a-InGaZnO4 (cooling rate 3 K/ps), O atom (neighbours Ga at 1.74 Å (which has 3 O), Zn at 1.95 Å (4 O), Zn at 2.00 Å (4 O); 3.03 Å from the defect) at an O vacancy (charge +2; the missing O was bonded to 1 In, 1 Ga and 1 Zn; nearest metals Zn at 2.2 Å, Ga at 2.5 Å, In at 2.7 Å, Ga at 3.2 Å and In at 3.4 Å) by r2SCAN with half a core hole (remark: such values missed their lab check; a learned potential made the glass) → O K-edge absorption onset shift relative to the same atom without the defect -0.99 eV, centre-of-gravity shift of the O K-edge absorption spectrum with respect to the same atom in the defect-free cell -0.24 eV